Simulation summary

hybrid DFT (HSE06) gives Mn<sub>2</sub>C in Pnnm (remark: doubtful) a volume per atom of 11.1 A^3/atom. optB88-vdW gives Na2SrCdCl6 in Fm-3m a volume per atom of 31.5 A^3/atom.